r2SCAN+rVV10 gives a WSi2(001)/rhombohedral MoS2(0001) stack, lattice match 2 a minimum interfacial distance of 2.51 Å and an interface dipole Δ of -0.336 eV. r2SCAN+rVV10 gives a Pt(100)/BeAl2O4(100) stack a minimum interfacial distance of 2.15 Å and an interface dipole Δ of 1.09 eV. r2SCAN+rVV10 gives Fm-3m Cu(100) on Pnnm CaBr2(100), fit 4 a minimum interfacial distance of 2.48 Å and an interface dipole Δ of -0.784 eV. r2SCAN+rVV10 predicts that a Ni3N(10-11)/PbS(110) stack has a minimum interfacial distance of 2.14 Å and an interface dipole Δ of 0.396 eV.